Relaxed structures from a DFT study of interstitial O near the interface of SiO2 on 4H-SiC(1-100)

They can include metastable forms and reference structures, such as a clean host or a free molecule. Learned potentials proposed many of the starting structures, and made any amorphous part.

A periodic cell (C160H8O139Si224, charge +1, net moment 1 μB), relaxed in HSE06:
531
Lattice="12.3112 10.0772 0 -12.3112 10.0772 0 -0.1149 0.7693 25.09" pbc="T T T"
C 4.599 7.194 0.147
Si 4.521 5.284 0.177
C 7.769 7.076 0.197
C -7.651 7.21 0.206
C 1.454 7.189 0.224
H -9.271 10.044 0.204
H 3.033 10.039 0.177
Si -4.684 15.249 0.198
Si 4.54 15.361 0.193
Si 1.466 5.299 0.312
C -1.659 7.035 0.336
Si 1.489 15.379 0.332
C 1.508 17.269 0.262
Si -1.595 5.132 0.37
Si -1.557 15.231 0.371
C -1.56 17.121 0.379
O -4.667 7.521 0.607
C 6.099 14.643 1.012
Si 3.014 2.804 1.132
C -3.185 4.518 1.121
Si 3.043 7.767 1.12
Si 6.162 7.77 1.054
Si 3.031 12.873 1.132
C -3.156 14.632 1.147
C -6.24 14.667 1.061
Si -0.023 2.652 1.17
C -0.028 4.547 1.175
C 3.022 4.693 1.187
Si -9.257 7.78 1.168
Si -0.059 7.767 1.183
Si 9.216 7.758 1.209
C -9.268 9.647 1.228
C -0.088 9.646 1.209
C 3.038 9.635 1.198
C -6.171 9.713 1.239
C -3.112 9.721 1.239
C 6.165 9.652 1.169
C 9.194 9.652 1.197
Si -0.012 12.741 1.171
Si 6.088 12.744 1.155
Si -6.22 12.79 1.162
Si -3.124 12.794 1.248
C -0.002 14.625 1.191
C 3.047 14.769 1.2
Si -0.026 17.843 1.202
C -0.074 19.72 1.211
Si -3.123 2.669 1.254
Si -6.279 7.882 1.266
Si -3.05 7.889 1.279
C 1.522 2.1 2.042
Si 1.5 10.278 2.05
Si 4.589 10.277 2.029
C -7.773 12.211 2.023
C 1.531 12.172 2.035
C 4.545 12.18 2.017
C -1.566 2.079 2.09
Si -10.821 10.283 2.063
Si -7.751 10.33 2.077
Si -4.653 10.318 2.148
Si -1.568 10.307 2.136
Si 7.662 10.259 2.102
Si 10.723 10.261 2.112
C -4.679 12.194 2.09
C -1.562 12.185 2.09
C 7.628 12.156 2.081
Si -6.194 5.22 2.869
Si -3.149 5.216 2.903
Si 6.106 5.229 2.884
C -6.195 7.131 2.942
C -0.039 7.111 2.94
C 3.045 7.149 2.912
C 6.145 7.124 2.855
Si -3.131 15.301 2.931
C 3.05 17.227 2.946
Si -0.037 5.209 2.952
Si 3.037 5.263 2.951
C -3.112 7.129 2.95
Si -0.027 15.288 2.963
Si 3.045 15.337 2.965
C -3.105 17.193 2.958
C -0.027 17.187 2.958
Si -1.575 2.711 3.845
Si 1.505 2.719 3.825
C -4.671 4.607 3.8
C -1.599 4.603 3.807
C 1.502 4.608 3.842
C 4.578 4.617 3.811
Si 7.66 7.741 3.818
Si 1.509 7.757 3.823
Si 4.598 7.759 3.782
C -10.817 9.647 3.838
C 1.496 9.644 3.826
C 4.591 9.647 3.808
C -7.73 9.658 3.84
Si -7.75 12.809 3.816
Si 1.513 12.792 3.823
Si 4.568 12.791 3.807
Si 7.647 12.786 3.837
C -4.671 14.687 3.812
C -1.583 14.682 3.828
C 4.592 14.684 3.801
Si -1.567 17.816 3.849
Si 1.503 17.835 3.845
Si -1.559 7.746 3.857
Si -7.741 7.768 3.85
Si -4.652 7.757 3.856
C -4.647 9.642 3.879
C -1.575 9.635 3.874
C 7.665 9.627 3.855
C 10.733 9.627 3.865
Si -4.662 12.805 3.851
Si -1.568 12.8 3.853
C 1.513 14.681 3.851
Si -0.039 0.194 4.735
C -0.036 2.092 4.716
Si -9.278 10.277 4.725
Si -6.197 10.282 4.737
Si -0.027 10.273 4.738
Si 3.046 10.268 4.704
Si 6.12 10.269 4.713
Si 9.199 10.264 4.741
C -9.276 12.171 4.708
C -6.206 12.172 4.699
C -3.112 12.17 4.726
C -0.029 12.169 4.716
C 3.042 12.164 4.703
C 6.109 12.165 4.694
C 9.195 12.164 4.72
Si -3.105 10.276 4.759
Si -4.656 5.232 5.593
Si -1.583 5.231 5.596
Si 1.499 5.235 5.618
Si 4.582 5.239 5.588
C -7.726 7.129 5.609
C -4.644 7.125 5.608
C -1.571 7.123 5.615
C 1.505 7.129 5.604
C 4.592 7.133 5.569
C 7.663 7.126 5.593
Si -4.656 15.314 5.595
Si -1.577 15.312 5.607
Si 1.503 15.31 5.626
Si 4.587 15.309 5.59
C -1.569 17.201 5.617
C 1.506 17.205 5.621
Si -0.042 2.714 6.489
Si 3.034 2.716 6.479
C -3.112 4.601 6.48
C -0.051 4.604 6.493
C 3.046 4.605 6.493
Si -0.032 7.749 6.508
Si 3.054 7.749 6.482
Si -6.183 7.753 6.494
Si -3.104 7.752 6.506
Si 6.128 7.753 6.473
C -9.274 9.638 6.495
C -6.185 9.64 6.496
C -3.1 9.639 6.517
C -0.032 9.637 6.504
C 3.042 9.638 6.479
C 6.126 9.639 6.481
C 9.208 9.639 6.507
Si -6.193 12.792 6.468
Si -3.105 12.793 6.502
Si -0.037 12.792 6.491
Si 3.038 12.787 6.476
Si 6.12 12.786 6.463
Si 9.204 12.788 6.496
C -6.197 14.678 6.466
C -3.111 14.68 6.485
C -0.046 14.68 6.502
C 3.051 14.678 6.496
C 6.118 14.675 6.465
Si -3.109 17.828 6.495
Si -0.037 17.827 6.513
Si 3.046 17.826 6.508
C -0.036 19.715 6.505
C -7.73 12.162 7.327
C 4.584 12.16 7.325
C -1.567 2.094 7.395
C 1.489 2.087 7.358
Si -10.814 10.269 7.386
Si -7.73 10.267 7.367
Si -4.643 10.272 7.383
Si -1.56 10.274 7.406
Si 1.505 10.268 7.38
Si 4.585 10.265 7.355
Si 7.666 10.269 7.372
Si 10.745 10.272 7.401
C -4.652 12.164 7.354
C -1.563 12.172 7.398
C 1.493 12.162 7.358
C 7.659 12.163 7.352
C 6.14 7.122 8.239
Si -6.193 15.308 8.234
Si 6.12 15.305 8.237
Si -3.105 5.232 8.264
Si -0.055 5.231 8.28
Si 3.049 5.229 8.28
C -6.169 7.12 8.253
C -3.102 7.125 8.273
C -0.041 7.123 8.287
C 3.057 7.123 8.265
Si -3.106 15.312 8.265
Si -0.053 15.308 8.287
Si 3.051 15.303 8.287
C -3.104 17.204 8.267
C -0.041 17.2 8.292
C 3.055 17.198 8.283
Si 1.482 2.701 9.127
C -4.657 4.598 9.092
C 1.485 4.592 9.142
Si 4.618 7.736 9.138
Si 7.671 7.753 9.146
C -7.719 9.619 9.126
C -4.632 9.637 9.148
C 4.593 9.62 9.117
C 7.677 9.637 9.14
Si -7.723 12.787 9.08
Si -4.651 12.79 9.123
Si 1.484 12.778 9.128
Si 4.59 12.785 9.079
Si 7.66 12.788 9.121
C -4.659 14.676 9.092
C 1.486 14.668 9.148
Si -1.563 2.716 9.185
C -1.587 4.608 9.206
C 4.604 4.598 9.161
Si -7.693 7.735 9.151
Si 1.511 7.747 9.153
Si -4.637 7.752 9.158
Si -1.581 7.752 9.188
C -10.815 9.633 9.16
C -1.555 9.641 9.18
C 1.499 9.633 9.155
C 10.754 9.642 9.176
Si -1.561 12.795 9.188
C -1.587 14.686 9.21
C 4.606 14.674 9.165
Si -1.584 17.83 9.185
Si 1.507 17.823 9.162
C -9.264 12.125 9.906
C 3.049 12.126 9.906
Si -9.255 10.229 10.011
Si 3.059 10.229 10.007
Si -6.185 10.267 9.995
Si -3.095 10.278 10.05
Si 6.126 10.267 9.989
Si 9.213 10.277 10.043
C -6.206 12.149 9.951
C 6.107 12.149 9.951
C -3.118 12.16 10.016
C 9.192 12.16 10.014
C -0.019 2.099 10.104
Si -0.023 10.273 10.089
C -0.017 12.177 10.106
Si -0.026 20.35 10.088
Si -4.663 5.235 10.84
Si -4.665 15.314 10.838
Si 1.482 5.236 10.909
C -7.645 7.114 10.931
C -4.63 7.134 10.936
C 1.517 7.127 10.927
C 4.665 7.115 10.918
C 7.678 7.136 10.925
Si 1.48 15.313 10.917
C 1.515 17.204 10.934
Si 4.647 5.221 10.972
Si -1.595 5.257 11.014
C -1.602 7.151 10.99
Si -1.596 15.336 11.017
Si 4.648 15.297 10.978
C -1.602 17.23 10.986
Si -9.278 12.776 11.603
Si 3.034 12.777 11.604
C 3.034 4.587 11.729
Si -6.245 12.754 11.704
Si 6.067 12.751 11.704
C 3.033 14.665 11.736
C -3.191 4.563 11.776
Si 3.111 7.697 11.764
Si -6.135 7.806 11.831
Si -0.031 7.761 11.807
Si 6.174 7.805 11.819
C -9.237 9.568 11.79
C 3.074 9.569 11.786
C -6.173 9.679 11.757
C -3.088 9.698 11.837
C 6.138 9.678 11.752
C 9.22 9.697 11.83
Si -3.103 12.764 11.787
Si 9.208 12.761 11.787
C -6.105 14.627 11.844
C -3.193 14.643 11.775
C 6.208 14.624 11.845
Si -0.034 17.84 11.808
Si 3.109 17.773 11.774
Si -0.014 2.75 11.919
C -0.043 4.646 11.91
Si -3.137 7.821 11.872
C -0.018 9.626 11.885
Si -0.014 12.83 11.922
C -0.048 14.726 11.922
Si -3.139 17.899 11.859
C -0.018 19.704 11.883
C 1.613 2.051 12.648
Si -7.72 10.281 12.644
Si 4.592 10.28 12.641
C 1.614 12.129 12.648
C -7.798 12.169 12.577
C -4.709 12.199 12.625
C 4.513 12.169 12.578
C 7.602 12.195 12.627
C -1.577 2.086 12.707
Si -10.739 10.221 12.692
Si 1.573 10.222 12.688
Si -4.663 10.333 12.666
Si 7.647 10.328 12.665
C -1.577 12.167 12.708
Si -1.547 10.295 12.794
Si 10.761 10.291 12.786
O -3.616 4.942 13.127
O -3.617 15.015 13.128
O 3.289 6.922 13.213
O 3.281 17 13.224
O -0.08 7.093 13.302
O -0.082 17.177 13.305
Si 2.993 5.334 13.433
O 6.385 7.495 13.443
Si 2.987 15.41 13.441
O -5.924 7.506 13.457
O -3.338 7.568 13.501
Si -5.157 14.52 13.504
Si 7.156 14.52 13.505
O -3.338 17.635 13.484
Si 0.089 5.497 13.593
Si 0.08 15.584 13.609
H -1.646 2.477 13.73
H -1.645 12.558 13.732
O 2.12 2.532 13.925
O 2.121 12.606 13.926
O -5.001 12.91 13.862
O 7.315 12.91 13.863
H -7.678 9.831 14.049
H 4.633 9.828 14.046
Si -8.55 12.856 14.111
Si 3.761 12.854 14.113
O 1.569 5.252 14.172
O -10.561 9.715 14.222
O -4.7 9.727 14.181
O 1.742 9.719 14.218
O 7.609 9.71 14.176
O 1.561 15.326 14.18
O 4.003 4.402 14.306
Si -4.652 8.1 14.329
Si 7.66 8.082 14.313
O 3.998 14.478 14.313
O -1.479 9.844 14.37
O 10.826 9.82 14.354
O -0.907 5.041 14.771
O -5.675 5.117 14.839
O -5.671 15.192 14.84
O -0.917 15.166 14.805
O -8.118 12.154 15.472
O 4.196 12.153 15.473
O 2.808 7.731 15.726
Si 1.777 8.99 15.657
Si 1.783 19.07 15.666
O 2.806 17.806 15.758
O -4.647 7.821 15.922
O 7.674 7.778 15.899
O 0.25 8.516 15.943
Si -1.109 9.406 15.891
O 0.257 18.597 15.947
Si -1.112 19.468 15.876
Si -0.953 4.658 16.339
O 5.098 6.398 16.448
O -1.231 13.138 16.41
Si -0.944 14.73 16.36
Si -6.187 15.222 16.365
Si 6.117 15.224 16.363
O -1.289 3.08 16.453
O -7.224 6.395 16.455
O -2.343 8.671 16.597
O -2.327 18.698 16.577
Si -8.301 7.518 16.836
Si 4.007 7.513 16.807
O -10.005 10.078 16.762
O 2.3 10.072 16.756
O -0.773 10.667 16.828
O 11.503 10.674 16.788
Si -8.098 12.904 16.905
Si 4.22 12.899 16.908
O -6.812 13.849 16.94
O 5.51 13.843 16.941
O -2.162 5.463 17.019
O 2.974 3.845 17.098
O 0.465 4.904 17.118
O -7.659 9.015 17.08
O 4.646 9.009 17.067
O 2.986 13.922 17.105
O 0.478 14.981 17.132
O -2.159 15.458 17.109
O -4.872 5.259 17.232
Si -3.786 8.329 17.233
Si 8.537 8.288 17.207
O -4.862 15.302 17.235
Si -0.598 2.012 17.451
Si -0.574 12.099 17.458
O 0.954 2.399 17.668
Si -8.687 10.137 17.714
Si 3.618 10.128 17.707
O 0.974 12.482 17.714
Si 1.543 3.9 17.819
Si 1.562 13.987 17.837
Si -3.479 5.504 17.949
O 7.807 9.564 17.934
O -8.104 11.636 17.915
O 4.206 11.626 17.914
O -4.515 9.595 17.992
Si -3.498 15.555 18.005
O 3.276 7.092 18.196
O 3.31 17.18 18.242
O -3.604 7.105 18.32
O -3.611 17.165 18.317
O -1.23 2.116 18.924
O -1.245 12.259 18.914
O -3.348 4.292 19.036
O -9.057 9.593 19.197
O 3.246 9.569 19.186
O -3.437 14.401 19.159
O 1.803 4.288 19.364
O 1.832 14.402 19.373
Si 3.424 7.991 19.533
Si 8.057 10.137 19.454
Si -4.239 10.166 19.516
Si -8.916 8.019 19.575
O 9.629 9.745 19.607
O -2.65 9.795 19.589
O 7.92 11.795 19.658
O -4.393 11.818 19.817
O 4.919 7.737 20.069
O -7.441 7.774 20.184
O -0.39 8.213 20.152
Si 8.581 13.244 20.169
Si -3.733 13.293 20.333
O -0.559 18.248 20.356
Si -1.019 2.153 20.525
O 2.245 7.561 20.525
O -5.197 9.252 20.521
O 7.068 9.283 20.466
Si -0.992 12.252 20.511
O 2.144 17.706 20.495
Si -1.473 9.354 20.597
Si -1.607 19.44 20.744
Si 1.211 4.337 20.862
Si 1.235 14.428 20.87
O -2.426 2.755 21.043
O 0.174 3.109 21.034
O 0.441 5.766 21.023
Si 0.727 7.362 21.005
O -0.698 10.725 20.986
O 0.218 13.183 21.022
Si -6.146 8.033 21.106
Si 6.151 8.047 21.055
O 11.546 10.719 21.056
O -2.375 12.84 21.099
O 0.44 15.834 21.058
Si 0.666 17.438 21.077
O 7.712 14.159 21.211
O -5.357 6.619 21.3
O 6.963 6.657 21.276
O -4.492 14.23 21.463
O -2.363 8.736 21.779
O 2.429 4.142 21.949
O 9.712 8.948 21.943
Si -4.484 5.463 22.045
O 2.457 14.242 21.954
O -2.991 6.181 22.225
Si -4.485 15.699 22.185
O -3.051 16.483 22.383
O 0.62 7.946 22.504
O 5.457 8.344 22.482
O -6.778 8.344 22.566
O 0.662 17.985 22.588
Si -2.732 7.657 22.854
O 2.924 8.989 23.136
Si -2.92 17.958 23.077
O -9.342 8.962 23.17
Si 2.734 4.511 23.493
O -4.192 8.067 23.545
Si 2.75 14.611 23.499
O -4.901 5.049 23.571
Si 1.387 8.803 23.625
Si -7.802 8.933 23.643
Si 4.471 8.927 23.597
O -11.527 10.309 23.715
O 0.741 10.31 23.696
O 4.981 10.482 23.738
O -4.984 15.527 23.733
Si 1.427 18.877 23.669
O 4.083 5.418 23.763
O -7.327 10.495 23.78
O 4.088 15.545 23.766
O 1.45 5.428 23.906
O 8.012 8.234 23.913
O -4.666 10.925 23.943
O -1.838 10.92 23.924
O 10.499 10.94 23.913
O 7.652 10.974 23.881
O 1.461 15.51 23.925
H -1.655 5.494 24.047
O -1.66 8.032 24.02
H -1.617 15.574 24.055
O -1.654 18.196 24.066
Si -0.325 1.037 24.583
O 2.848 3.274 24.579
C -4.69 7.432 24.588
Si -0.342 11.121 24.582
Si -6.145 11.203 24.61
Si 6.175 11.183 24.564
Si -3.241 11.303 24.641
Si 9.075 11.274 24.62
O 2.875 13.368 24.575
O -0.098 2.656 24.785
O -0.114 12.736 24.784
O -6.341 12.807 24.779
O 5.95 12.788 24.766
O -3.238 12.917 24.835
O 9.089 12.893 24.84
Si -4.792 5.668 25.077
